| compound | symmetry | method | lowest optical phonon at the zone centre (negative if imaginary) [cm⁻¹] | mean lattice thermal conductivity at 300 K [W/(m K)] | lattice thermal conductivity across the c axis at 300 K [W/(m K)] | lattice thermal conductivity along the c axis at 300 K [W/(m K)] | mean lattice thermal conductivity at 300 K with a single isotope of each element [W/(m K)] |
|---|---|---|---|---|---|---|---|
| In7P4As2Sb | R3m | PET-OMat-S (machine-learned potential) | 25.84 | 8.220 | 9.325 | 6.011 | 8.238 |